Simulation summary

amorphous In-Ga-Zn oxide (In:Ga:Zn = 1:4:1), O atom (bonded to 1 Ga and 2 Zn; 2.68 Å from the defect) at interstitial H (charge -1; as H on metal; nearest metals Ga at 1.6 Å, Zn at 2.5 Å, Ga at 2.7 Å, In at 2.9 Å and In at 3.3 Å)
functional: LAK on r2SCAN geometries
remark: such values missed their lab check; a learned potential made the glass; usually not the lowest form at this charge
oxygen-17 quadrupolar coupling C_Q: 5.03 MHz

bare Si(100)-p(2x2) slab with buckled dimers compared with an amorphous SiO₂ slab terminated by 4.1 OH per nm², initial uptake of Si2H6 with no inhibitor, 10 Pa precursor partial pressure
functional: transition-state theory on HSE06-D3(BJ)//r2SCAN+rVV10 (no better than guessing on published processes)
remark: r2SCAN+rVV10 missed its lab check on sticking probabilities; first steps on ideal surfaces, not a film's selectivity; one patch of a glass that a learned potential made; the limits are for a further step that takes 1 s or no time; the slab has a lower form; this approach missed its lab check on selectivity
decadic logarithm of the rate of uptake on adsorbate-free Si normalised to that on SiO₂ (lower bound, 500 °C): 8.8
decadic logarithm of the rate of uptake on adsorbate-free Si normalised to that on SiO₂ (lower bound, 600 °C): 7.2
upper bound on log10 of the ratio of the uptake rate on bare Si to that on SiO₂ at 500 °C: 10.2
upper bound on log10 of the ratio of the uptake rate on bare Si to that on SiO₂ at 600 °C: 9.1

the gas-phase protolysis TaI5 + HCl → TaClI4 + HI
functional: transition-state theory with Eckart tunneling on ωB97M-V//ωB97X-D3(BJ)
remark: this method missed its lab check on rates
base-10 logarithm of the limiting high-pressure rate constant k_∞ in cm³ molecule⁻¹ s⁻¹ at 100 °C: -16.3
base-10 logarithm of the limiting high-pressure rate constant k_∞ in cm³ molecule⁻¹ s⁻¹ at 200 °C: -15.6
base-10 logarithm of the limiting high-pressure rate constant k_∞ in cm³ molecule⁻¹ s⁻¹ at 300 °C: -15.1
base-10 logarithm of the limiting high-pressure rate constant k_∞ in cm³ molecule⁻¹ s⁻¹ at 400 °C: -14.8

gaseous GaMe2(NCO), name: (isocyanato)dimethylgallium
functional: PBE0-D3(BJ)//ωB97X-D3(BJ)
remark: not checked against measurements
IE_v: 9.63 eV
adiabatic ionisation potential (AIP): 9.23 eV
electron affinity (adiabatic): 0.54 eV
VDE (anion): 1.56 eV

the gas-phase dissociative electron attachment e⁻ + RhCp(CO)(py) → RhCp(CO)⁻ + pyridine, py: pyridine
functional: ωB97M-V//ωB97X-D3(BJ)
remark: not checked against measurements
E_th (thermochemical, 0 K): -0.01 eV

rutile TiO2 with 1 Zr for Ti in 8 formula units, (110) film clamped to the lattice of SnO2, space group P1
functional: DFT-PBEsol
remark: not checked against measurements; functionals give different space groups; for one orientation of the dopants
min. optical phonon freq. at Γ (24 atoms/cell, no NAC): 56 1/cm
max. optical phonon freq. at Γ (24-atom cell, no NAC): 804 1/cm

amorphous Al2O3 on amorphous SiO2, Al atom (bonded to 1 F at 1.74 Å, 3 O at 1.76 to 2.09 Å and 1 Si at 2.40 Å; bonded to the added F; 2.2 Å into the amorphous Al2O3 from the interface) at an O vacancy with added F (charge -1; 1.1 Å into the amorphous Al2O3 from the interface) in a stack
functional: PBEsol ΔSCF on HSE06 geometries
remark: atoms' shifts narrowly missed their lab check; one small model of the interface; atoms move off their sites; the frozen core made Al's shifts 12% off in test molecules
Al 2p chemical shift relative to the same atom in the absence of the defect: -0.61 eV
initial-state term of ΔE_B(Al 2p) relative to the same atom in the defect-free model: -0.25 eV
Al 2p chemical shift due to final-state effects, relative to the same atom in the defect-free system: -0.36 eV

CoSi (cobalt silicide) (P2₁3), carbon displaced off-center from the cobalt lattice site
functional: RPBE + defect scattering theory
remark: not checked against measurements; only the initial slope, as a whole at.% may add far less; may not be converged with the cell's size
specific residual resistivity (dilute limit): 1560 μΩ cm per at.%

orthorhombic (Pca2_1) Hf₀.₅Zr₀.₅O₂(001) ferroelectric capacitor with Mo(110) electrodes at zero bias, 8 cation planes thick, ordered alloy, bcc Mo strained to fit the film, abrupt single-domain model, polarization counted from cubic fluorite, with Al in place of all the outermost cations and 1/2 O removed for each outermost cation at its top interface, polarized toward the top interface, planes counted from the interface that the polarization points away from
functional: r2SCAN+rVV10
remark: not checked against measurements
DOS at the Fermi level in cation layer 7: 0.016 per eV per cation
DOS at the Fermi level in cation layer 8: 0.032 per eV per cation

isolated Ar⁰–Ge⁰ atom pair, energies in the center-of-mass system, classical scattering by the repulsive branch of the lowest state identified
functional: scalar-relativistic PBE0
remark: not checked against measurements
diffusion cross section at 100 eV: 3.74 Å²
diffusion cross section at 300 eV: 2.12 Å²
diffusion cross section at 1000 eV: 1.06 Å²
diffusion cross section at 3000 eV: 0.513 Å²

graphite(0001), one impact of a neutral 42 eV Ar atom, incident along the normal, aimed at a point 0.1 Å from the highest C atom, on a line that passes 0.10 Å from C at the top and 1.36 Å from C at the top, slab at 0 K, depths below the host's highest atom, negative above it
functional: r2SCAN molecular dynamics
remark: one trajectory, not a mean
ΔE_pot at 0.9 fs: -0.03 eV
ΔE_pot at 5.5 fs: 0.20 eV
ΔE_pot at 10.1 fs: 2.29 eV
ΔE_pot at 15 fs: 10.87 eV
ΔE_pot at 19.8 fs: 20.26 eV
ΔE_pot at 22.3 fs: 20.20 eV

the aqueous cleavage of the In-N bond of In(OH)2(H2O)-NH2 (a cluster model of InN) by HBr, 3 further explicit waters, etchant at 1 mol/L, its parts already together, a path on which the metal first binds the new group
functional: PBE0-D3(BJ)/SMD//B3LYP-D4
remark: this method missed its lab check; the metal has fewer neighbors than in many solids, so may react far more easily than its film; the metal may hold too few waters; ωB97M-V's barriers on metals are below measured ones
ΔG‡ at 25 °C (maximum rise in G from the reactants or any prior minimum): 45.0 kJ mol⁻¹
log10(k_Eyring/s⁻¹) per bond at 25 °C with 1 mol/L pre-associated etchant: 4.9

surface reaction SiCl₂_ads → SiCl_ads + Cl_ads on Ti₅Si₃(0001), Si/Ti termination
functional: harmonic transition-state theory on rev-vdW-DF2
remark: this method missed its lab check on barriers; the program warned about an electronic state; the barrier may be too low, as DFT didn't follow the whole path; the saddle is mainly another motion than the bond's breaking
log₁₀ of the forward rate constant k_f (s⁻¹) at 200 °C: 6.3
log₁₀ of the forward rate constant k_f (s⁻¹) at 300 °C: 7.5
log₁₀ of the forward rate constant k_f (s⁻¹) at 400 °C: 8.3
log₁₀(k_−1/s⁻¹), reverse step, per site with θ = 1 for each reacting adsorbate, T = 300 °C: -0.4
log10 of the fraction of gas-phase collisions with the surface that lead to reaction at 300 °C: 0.0

gas-phase reaction Ir(CH2CHCHCH2)Cp → Ir(CH2CHCHCH2) + Cp
functional: r2SCAN+rVV10//PBE0-D3(BJ)
remark: not checked against measurements
molar reaction enthalpy at 298 K: 501.3 kJ mol⁻¹

hydroxylated α-cristobalite SiO₂(101) (single silanols, 4.9 OH/nm²), Si atom (in C2H8NOSi; bonded to H, O and N, and to O of the surface) of the adsorbed product of the step O-SiH(NMe2)2* + H2O → O-SiH(NMe2)(OH)* + HNMe2 (earlier: SiH(NMe2)3 binds at O-H and loses NMe2 as HNMe2), adsorbate coverage of 0.61 per nm²
functional: r2SCAN ΔSCF on r2SCAN+rVV10 geometries
remark: its lab check passed, but had no case like this; the product may have lower forms
Si 2p3/2 XPS peak position on a binding-energy scale zeroed at the adsorbate-free surface's vacuum level and calibrated with one measured line: 107.57 eV
Si 2p3/2 binding energy shift relative to the substrate peak: -1.07 eV
Si 2p3/2 XPS shift due to initial-state effects, measured from the substrate's own peak: -1.07 eV
final-state contribution to the Si 2p3/2 core-level shift relative to the substrate peak: 0.00 eV

SiH₃F adsorbed on the Mo (321) facet
functional: rev-vdW-DF2
remark: this method missed its lab check; some starts fell apart, so it may be short-lived
adsorption energy (negative values indicate binding): -2.31 eV
E_f [HF(g)/SiH₄(g)/H₂(g) reference]: -3.41 eV